Crystal	System	Functional	Remark	Segregation energy from a substitutional site in bulk Cu (negative if bound) [eV]
grain-boundary Ti in fcc Cu (Σ9 asymmetric tilt, planes (111)/(-1-15), axis [1-10])	substituting for Cu 1.2 Å from the boundary plane, one solute atom per 1.00 nm²	r2SCAN	this method missed its lab check	-0.24